Calculated properties

Formula & Symmetry & System & Theory & Mean distance from Al to 3 O neighbours (for the defect's Al) [Å] & Bond length F-Si (at the defect) [Å] & Net spin moment [μB] \\
\hline
alpha-quartz SiO2 & P3221 & Al on Si's site next to interstitial F, charge -1, C1 symmetry & r2SCAN & 1.714 & 1.764 & 1 \\